Computed values

* Ta2Ni3Al in P6_3/mmc, no. 194, (10-10) slab, 4.2 Å thin film: PBEsol E_vac − EF 4.24 eV